Rh₂CoAl(110) surface (Fm3̄m) (d_slab = 4.2 Å) was studied in PBEsol+DMFT, where its largest local d moment surviving at long times in the paramagnet equals 1.800 μB and its largest equal-time local magnetic moment of any d shell equals 1.999 μB. Within DFT-PBEsol, a sulfur-for-nitrogen substitution in Sr₃MnN₃ (P6₃/m) (1/12 substitution) is found to have a D(E) averaged from about 0.4 eV below to about 0.4 eV above EF of 0.500 states/eV per atom, a spin polarization around the Fermi energy of 43.20 %, a net spin magnetisation per cell of 5.129 μB and a largest on-site spin moment of 1.243 μB. Within HISS, MgY₅Sc₄(110) surface (P4/mmm) (d_slab = 4.9 Å) is found to have a work function φ of 2.56 eV. Within DFT (r2SCAN), a neutral Rh-on-V antisite in VRh2Pt (Ama2) (32-atom cell) is found to have a D(E) averaged from about 0.4 eV below to about 0.4 eV above EF of 0.944 states/eV per atom.